Computed values

When (ethylcyclopentadienyl)(pyrrolyl)ruthenium adsorbed on bare Mo(110) (1.12 nm² cell, gas at 10 Pa) is calculated with transition-state theory on optB88-vdW//r2SCAN+rVV10 (remark: not checked against measurements; the adsorbed molecule has a nearly broken bond), the log10 of the equilibrium site occupancy (fraction of sites) by the intact molecule at 250 °C, neglecting reactions is 0.0. When a surface Mg atom (bonded to 5 O, and to O of the adsorbate; level with the adsorbate-free surface's top heavy atom; one of 2 alike) beside intact adsorbed H2O2 on bare MgO(100) (coverage 0.71 per nm²) is calculated with r2SCAN ΔSCF on r2SCAN+rVV10 geometries (remark: its calibration, in a metal, may not carry over), the Mg 2p3/2 XPS binding energy referred to the vacuum level of the surface before adsorption and calibrated to a single measured peak is 53.98 eV. When the reaction BuSH → SBu* + H* (by S-H scission; BuSH = butanethiol) on bare Ru(10-10) (0.92 nm² cell) is calculated with rev-vdW-DF2//r2SCAN+rVV10 (remark: not checked against measurements; its electronic state is in doubt; r2SCAN+rVV10's magnetism here may be an artefact), the reaction energy with the products still adsorbed, referenced to the separated reactants is -3.09 eV. When the gas-phase dissociation SiFCl3 → SiCl3 + F is calculated with ωB97M-V//ωB97X-D3(BJ) (remark: not checked against measurements), the bond dissociation energy (BDE) at 0 K is 6.63 eV. We ran DD-r2SCAN on the vacancy–vacancy complex (VO–VZn) in monoclinic indium gallium zinc oxide (P2/m) (with its cations ordered, on the O site with 2 Ga + 2 Zn neighbours at a mean 1.99 Å, net spin 1 μB at charge +1 and 0 μB at charge 0) (remark: one charge is never the lowest (negative U); such values missed their lab check) and found that its relaxation energy in charge state +1, from the equilibrium geometry of charge state 0 is 1.00 eV, its dimensionless Huang–Rhys coupling constant S for the defect relaxing in charge state +1 from its charge 0 geometry is 29, its accepting-mode phonon energy ħΩ for charge state +1, along the +1/0 configuration coordinate is 30 meV, its relaxation energy in charge state 0, from the equilibrium geometry of charge state +1 is 1.22 eV, its dimensionless Huang–Rhys coupling constant S for the defect relaxing in charge state 0 from its charge +1 geometry is 32 and its accepting-mode phonon energy ħΩ for charge state 0, along the +1/0 configuration coordinate is 34 meV. We ran HSE06 on cobalt replacing zinc (CoZn) in zincite (zinc monoxide) and found that its shortest Co–O separation, defect charge +1 is 1.86 Å and its off-centre displacement of the Co atom at charge +1 is 0.02 Å. We ran CCSD(T)//ωB97X-D3(BJ) on the gas-phase dissociative ionization e⁻ + AlCl(SMe) → AlCl + SMe⁺ + 2 e⁻ (remark: not checked against measurements) and found that its 0 K thermochemical threshold energy is 10.98 eV. We ran optB88-vdW//rev-vdW-DF2 on the reaction Al(CH3)3* → Al(CH3)2* + CH3* on Al/Ni-terminated NiAl(110) (remark: this method puts whole depositions too far uphill) and found that its reaction energy with each species adsorbed separately is 0.00 eV. We ran rev-vdW-DF2//r2SCAN+rVV10 on the reaction SiH2I2 → SiH2I* + I* at a full inhibitor layer of butanethiol (bound by BuSH → C4H9* + S* + ½ H2; 2.7 per nm²) on clean W(110) (1.48 nm² cell) (remark: not checked against measurements; the inhibitors move aside, over an unknown barrier; the top may be a constrained point on the way into the layer) and found that its ΔETS (vs. separated reactants) is 0.43 eV. When amorphous In-Ga-Zn oxide (In:Ga:Zn = 4:2:3) (defect-free, quenched sample 2) is calculated with HSE06 ΔSCF on r2SCAN geometries (remark: such values missed their lab check; a learned potential made the glass), the change in the average core-level separation Eb(O 1s) − Eb(In 3d) compared with the In2O3 crystal is 0.07 eV, the change in the site-averaged binding-energy spacing ΔEB(O 1s − Ga 2p) on going from crystalline β-Ga2O3 to the sample is -0.39 eV and the change in the average core-level separation Eb(O 1s) − Eb(Zn 2p) compared with the ZnO crystal is -0.33 eV. When one Kr atom in amorphous-phase Si2N2O (at one cell's lowest site, centred 2.68 Å from the nearest atom of the undisturbed glass, closest contact Kr to N 2.81 Å) is calculated with rev-vdW-DF2 on r2SCAN+rVV10 geometries (remark: not checked against measurements; a learned potential made the glass; bonds of the glass change; counted from a lower form of the glass), the incorporation energy E_inc (free-gas reference, negative means bound) is 0.67 eV. When AlH(CH3)F adsorbed on the Al-terminated RuAl(100) surface is calculated with detailed balance with unit sticking on optB88-vdW//rev-vdW-DF2 (remark: the same calculation in rev-vdW-DF2 missed its lab check on binding energies), the desorption rate constant at 200 °C, log10(k/s⁻¹) is -6.2, the desorption rate constant at 300 °C, log10(k/s⁻¹) is -1.9 and the desorption rate constant at 400 °C, log10(k/s⁻¹) is 1.0. When MoOCl4 adsorbed on a full inhibitor layer of ethanol (bound by EtOH + OH* → C2H5O* + H2O; 3.4 per nm²), less one molecule per cell, on amorphous SiO2 surface with an OH density of 4.1 nm⁻² (1.45 nm² cell) is calculated with transition-state theory on ωB97M-V//r2SCAN+rVV10 (remark: not checked against measurements; one patch of a glass that a learned potential made; the slab has a lower form; with estimated vibrations), the kB T² d ln k_des/dT for molecular desorption at 400 °C is 1.07 eV, the log10 of the rate coefficient for molecular desorption in s⁻¹ at 250 °C is 7.9, the log10 of the rate coefficient for molecular desorption in s⁻¹ at 400 °C is 10.2 and the log10 of the rate coefficient for molecular desorption in s⁻¹ at 550 °C is 11.7. When the open step along [11-2] on the (111) surface of Al3Sc (L12 structure, unreconstructed, one layer high, from the vicinal (243) surface with terraces 8.6 Å wide, second lowest-energy edge termination in PBEsol at midway chemical potentials, whose least coordinated atom is Al with 6 neighbours, with 0.33 fewer Sc atoms per period than the crystal and its terraces would have, for the Sc atom with 8 neighbours within 3.46 Å) is calculated with GGA-PBEsol, the outward relaxation perpendicular to the vicinal surface relative to the bulk-terminated position is 0.03 Å, the average bond length change relative to bulk is 0.1 % and the occupied d-band center relative to the Fermi level is -1.24 eV. When the aqueous cleavage of the Ge-H bond of Ge(GeH3)2(OH)-H (a cluster model of germanium) by F⁻ (3 further explicit waters, etchant at 1 mol/L, an alternative to the lowest path found, associative path) is calculated with r2SCAN-D4/SMD//B3LYP-D4 (remark: this method missed its lab check; rough, as a constrained structure stands in for a saddle; ωB97M-V's barriers for Ge and SiGe are far above those from measured etch rates), the free energy of activation ΔG_act (25 °C, max. rise from reactants or any prior minimum) is 127.0 kJ/mol. When *CH3CHO → *CH3CO + *H over Ir(111) is calculated with optB88-vdW//rev-vdW-DF2 (remark: the same calculation in rev-vdW-DF2 missed its lab check; the saddle is mainly another motion than the bond's breaking), the forward activation barrier from the adsorbed reactant is 0.15 eV and the transition-state energy referenced to the vapour-phase reactant is -0.75 eV.